DFT results

crystal & symmetry & case & expt. & method & result \\
\hline
ScBr$_2$I & C2/m, no. 12 & +2.4% biaxial strain parallel to (001) & - & r²SCAN & hole mass (harmonic mean over directions) 0.884 m_e \\
rock-salt TlCl & Fm-3m & +2% biaxial strain in the (110) plane, other dimensions held & unstrained TlCl (CsCl structure, Pm-3m): smallest direct gap 3.41 eV (4.2 K, X6+ to X6-) & HSE & calculated smallest direct gap 3.459 eV; energy relative to the unstrained cell 2.892 meV/atom; mean in-plane stress, positive in tension 0.731 GPa \\
YScGa$_2$N$_4$ & I-4m2, no. 119 & - & - & GGA-PBEsol & volume 11.4 Å³ per atom \\
Zr$_2$GaB & R-3m, no. 166 & +0.5% biaxial strain parallel to (11-20) & - & HSE & density of states within about 0.2 eV of the Fermi level 0.405 states/eV per atom; mean Fermi velocity 5.138 10⁵ m/s \\